Compound	Space group	System	Functional	Remark	Electron affinity [eV]
NaPoSe2(110) slab	I41/amd	8.4 Å thick	AM05	-	3.8
In2PSb(010) slab	Cm	4.4 Å thick	DFT (LDA)	-	3.6
MnTa2F12	P-1	two-dimensional structure, 1 layer thick	DFT (LDA)	-	4.6
Mo2STe3	C2/m	two-dimensional structure, number of layers: 4	HLE17	-	4.9
Gd2O2Te	I4/mmm	(101) surface, 11.2 Å film	DFT-r2SCAN	-	1.2
MgB2C2(001) slab	Pnnm	8.3 Å thick	DFT-HSE06	-	3.3
InGaTe2	P3m1	two-dimensional structure, 1 layer thick	HLE17	doubtful	5.0
SrCrMn2F8	Cmmm	(100) surface, 7.0 Å film	r²SCAN+rVV10	not the ground state	3.1
InAlAsSb	Pmn21	(110) surface, 3.7 Å film	N12-SX	-	3.1
BaSrO2	P-6m2	(11-20) surface, 3.6 Å film	DFT-r2SCAN	-	0.7
In2AlPSb2	I-4m2	(100) surface, 4.4 Å film	r²SCAN+D4	-	3.9
RbBr2Cl(010) slab	Cm	12.8 Å thick	DFT-PBEsol	-	4.3
Zn3S2Te	Imm2	(100) surface, 9.9 Å film	DFT (LDA)	-	4.0
SrSn2Se3	-	thin (010)-oriented layer, ca. 11 Å thick, in the ordered crystal's own setting, outermost Se sites occupied by Te	optB88-vdW	-	3.9
CsBr2(110) slab	I4/mmm	13.8 Å thick	DFT-HSE06	-	3.1
MgTiN2(11-20) slab	R-3m	4.5 Å thick	DFT-HSE06	-	3.3
Cs2AgCuO4	Amm2	(010) surface, 7.8 Å film	r²SCAN+rVV10	-	2.9
Ga3NPAs(010) slab	Imm2	7.4 Å thick	MS2	-	4.6
AuAsTe	Pca21	two-dimensional structure, number of layers: 2	HISS	-	4.1
ScTiTaO6	P42nm	(100) surface, 4.7 Å film	DFT-PBEsol	-	4.5
lithium borocarbide (LiBC)	P63/mmc	(11-20) face, 5.5 Å thick	DFT-r2SCAN	-	3.2
CsGaSe2(100) slab	C2/c	10.5 Å thick	HISS	-	2.3
digallium tetrabromide (GaBr2)	-	thin (001)-oriented layer, film thickness ~10 Å	rev-vdW-DF2	-	4.0
FrRb2TaTe4	I-42m	(100) surface, 8.7 Å film	DFT-r2SCAN	-	3.3
KCuSe	P63/mmc	(11-20) surface, 8.2 Å film	TASK	-	1.0
UNI	P4/nmm	two-dimensional structure, 1 layer thick	HISS	doubtful	3.3
ScTlGeCl6	P312	(11-20) surface, 13.4 Å film	DFT-r2SCAN	-	3.5
Ba2SrB2O6	C2/m	(100) surface, 8.5 Å film	DFT-PBEsol	-	1.0
GaBNP	-	two-dimensional structure	WC	-	4.1
CdZn4Te5(010) slab	Cm	8.7 Å thick	vdW-DF-cx	-	3.4
TlO4Br(001) slab	Pnma	11.4 Å thick	DFT (LDA)	-	4.6
InGa3PAs3(11-20) slab	R3m	8.1 Å thick	SOGGA	-	3.9